Calculated properties

* PtNiGeSi(010) surface (space group Pmc21, orthorhombic), 11.8 Å film: PBEsol γ_surf 1.98 J m⁻²